perovskite BaZrO₃ with 2 Nb substituting for Zr and 1 Ba vacancy per 8 formula units, lowest-energy arrangement identified, zero stress, space group R-3m / DD-PBE0 on r²SCAN+rVV10 geometries (remark: not checked against measurements) / calculated E_g 4.47 eV
layered hexagonal phase of AlN containing calcium at 8.33% and titanium at 8.33% of the cation sites, constrained to stay flat, film constrained in plane to the (0001) net of the wurtzite phase, equibiaxial strain -3%, alloy modeled by one Al₄₀Ca₄Ti₄N₄₈ SQS / HSE06 on r²SCAN+rVV10 geometries (remark: this method missed its lab check) / calculated E_g (counting any defect levels) 2.51 eV
vacancy-compensated Sr-doped Pca2₁ Hf₀.₅Zr₀.₅O₂, Sr on 6.25% of cation sites and vacancies on 3.12% of O sites, (111) thin film, in-plane biaxial strain -2%, one Hf₁₅Zr₁₅Sr₂O₆₂ quasirandom supercell, homogeneous ferroelectric switching along the polar/spacer layer-exchange path / HSE06 on r²SCAN+rVV10 geometries / calculated E_g (at the transition state) 5.18 eV
strontium and tin co-doped zinc blende GaN, 12.5 at.% Sr and 12.5 at.% Sn on the cation sublattice, σ = 0, single SQS configuration, Ga₃₆Sr₆Sn₆N₄₈ / r²SCAN+rVV10 (remark: the same calculation in HSE06 missed its lab check) / calculated E_g (counting any defect levels) 0.66 eV
perovskite SrHfO₃ supercell of 8 formula units with 1 Hf replaced by Zn and another 2 by Ta, lowest-energy arrangement identified, zero stress, space group P-1 / DD-PBE0 on r²SCAN+rVV10 geometries (remark: not checked against measurements) / calculated E_g 4.87 eV
vacancy-compensated Er-doped Pca2₁ Hf₀.₅Zr₀.₅O₂, Er on 6.25% of cation sites and vacancies on 1.56% of O sites, (001) film biaxially strained by -2%, one Hf₁₅Zr₁₅Er₂O₆₃ SQS, P reversal in 32 f.u., lowest path found, path unconstrained / HSE06 on r²SCAN+rVV10 geometries (remark: 4f levels left out) / calculated E_g (at the transition state) 5.12 eV
antipolar orthorhombic (Pbca) HfO2 with N on 1.56% of the anion sites and H on 1.56% of the anion sites, stress-free, Hf32O62NH cell / PBEsol (remark: not checked against measurements) / calculated E_g (counting any defect levels) 3.76 eV
antipolar orthorhombic (Pbca) Hf₀.₅Zr₀.₅O₂ doped with 18.8 cat.% Tb, charge-compensated by oxygen vacancies on 4.69% of the O sites, σ = 0, single SQS configuration, Hf₁₃Zr₁₃Tb₆O₆₁ / HSE06 on r²SCAN+rVV10 geometries (remark: not checked against measurements; the antipolar phase is strongly distorted; a more distorted form of the stress-free antipolar phase is lower; 4f levels left out) / calculated E_g (counting any defect levels) 5.39 eV